{"formula": "Sn4ZrHf3S16", "sg": "P2/m", "xc": "r2SCAN", "hole effective mass (harmonic mean over directions) [mₑ]": 0.738, "ΔE_mix vs. Imma ZrSnS4 and Imma HfSnS4 [meV atom⁻¹]": 0.128}
{"formula": "SnGe4Se2Te3", "sg": "Cm", "xc": "LDA", "remark": "doubtful: the gap is so narrow that the bands may be inverted", "hole effective mass (harmonic mean over directions) [mₑ]": 0.111}
{"formula": "Cd4LaNaP4", "sg": "P2/m", "xc": "LDA", "hole effective mass (harmonic mean over directions) [mₑ]": 0.177}
{"formula": "SnGe4Te5", "sg": "Cm", "xc": "GLLB-SC", "hole effective mass (harmonic mean over directions) [mₑ]": 0.070}